compound & system & functional & remark & log10 of the Eyring rate constant per bond (s⁻¹) at 80 °C and 1 M etchant \\
\hline
the aqueous cleavage of the Si-O bond of Si(CH2Cl)(OH)2-OSiH3 (a cluster model of a low-k film or a silane's monolayer) by HF & 3 further explicit waters, etchant at 1 mol/L, associative path & LC-ωPBE-D3(BJ)/SMD//B3LYP-D4 & this method missed its lab check; the change with temperature is unreliable & 2.9 \\